Calculated properties

Compound	Symmetry	System	Functional	Result
Ca2Y7Pd6	R3, no. 146	-	r2SCAN	mass per unit volume 6.02 g cm⁻³; decomposition energy (negative if stable) 36 meV per atom; cohesive energy of the solid 4.54 eV atom⁻¹; DOS at EF 0.92 per eV per atom
(10-11) La3Th2Si3C surface	P63/mcm, no. 193	-	r2SCAN	WF 2.54 eV
TaPt3	P21/m	(001) surface, slab: large	BEEF-vdW, on RPBE's structures	C adsorption energy (BEEF-vdW) 2.43 eV; O adsorption energy (BEEF-vdW) -1.01 eV; carbon adsorption energy minus oxygen adsorption energy with the BEEF-vdW functional 3.45 eV
BiZnInOF6	P21/c, no. 14	-	r²SCAN+rVV10	mass per unit volume 6.58 g cm⁻³; decomposition energy (negative if stable) 68 meV per atom; cohesive energy of the solid 4.00 eV atom⁻¹